Computed values

reaction Mo((CH3)3CN)2(N(CH3)2)2* → Mo((CH3)3CN)(N(CH3)2)2* + (CH3)3CN* on Mo(110) precovered with 9.1 O per nm², slab cell with a surface area of 1.75 nm²
functional: r2SCAN+rVV10//rev-vdW-DF2
remark: the same calculation in rev-vdW-DF2 missed its lab check on clean surfaces' barriers
reverse reaction barrier with respect to separately adsorbed products: 2.79 eV
transition-state energy relative to the gas-phase reactant: -3.17 eV

elementary step O2* → 2O* on Ru(10-15) in the presence of 5.9 C2H5* per nm², slab cell with a surface area of 1.35 nm²
functional: r2SCAN+rVV10//rev-vdW-DF2
remark: the same calculation in rev-vdW-DF2 missed its lab check on clean surfaces' barriers; the layer rearranges into a lower form than its reference; the layer has a lower arrangement that the search missed; the layer rearranges into a higher form than its reference, and a lower one may exist; the search may have missed a lower arrangement of the layer
reverse reaction barrier with respect to separately adsorbed products: 3.76 eV

dissociation of adsorbed H2 into 2 adsorbed H atoms on Rh(211) at a H precoverage of 15.0 nm⁻², slab cell with a surface area of 1.07 nm²
functional: RPBE//rev-vdW-DF2
remark: getting through the layer probably has a higher barrier
reverse reaction barrier with respect to separately adsorbed products: 0.56 eV
transition-state energy relative to the gas-phase reactant: 0.18 eV

reaction SiH4* + Cl* → SiH3* + HCl* on Si-terminated C54-TiSi2(111) precovered with 10.3 Cl per nm², slab cell with a surface area of 1.36 nm²
functional: r2SCAN+rVV10//rev-vdW-DF2
remark: the same calculation in rev-vdW-DF2 missed its lab check on clean surfaces' barriers; the surface itself rearranges; the layer rearranges into a lower form than its reference; an adsorbed state may be short-lived; the layer has a lower arrangement that the search missed; the layer rearranges into a higher form than its reference, and a lower one may exist; may include a further rebuilding of the surface; a lower path may have been missed; only an estimate, as no saddle converged
reverse reaction barrier with respect to separately adsorbed products: 1.54 eV

H2O(a) → OH(a) + H(a) on Si-terminated t-MoSi2(112) predosed to a coverage of 14.5 O atoms/nm², slab cell with a surface area of 1.24 nm²
functional: r2SCAN+rVV10//rev-vdW-DF2
remark: the same calculation in rev-vdW-DF2 missed its lab check on clean surfaces' barriers; the surface itself rearranges; the layer rearranges into a lower form than its reference; the layer has a lower arrangement that the search missed; the barrier may be too high, as the path starts above the reactants' lowest state; the layer rearranges into a higher form than its reference, and a lower one may exist; may include a further rebuilding of the surface
reverse reaction barrier with respect to separately adsorbed products: 1.67 eV